Calculated properties

We ran r²SCAN on C2NbW (P-6m2) and found that its average volume per atom is 11.0 Å³ per atom. We ran PBEsol on cubic indium(III) phosphide (F-43m) (ε_[001] = -3%, uniaxial) and found that its Poisson's ratio (Hill) is 0.300, its longitudinal sound speed in the polycrystalline material is 4.824 km/s, its polycrystalline shear wave velocity is 2.577 km/s and its Debye characteristic temperature from elastic data is 292.6 K. In experiments on InP (zincblende, F-43m), the Poisson's ratio is 0.37 (single crystal, 300 K, stress and strain within (111) plane, derived from measured elastic constants, ultrasound velocity). In experiments on unstrained InP (F-43m), the longitudinal speed of sound is 5.13 km/s. In experiments on unstrained InP (zincblende, F-43m), the transverse speed of sound is 3.103 km/s (300 K, one of two shear modes) and the Debye temperature is 321 K (0 K).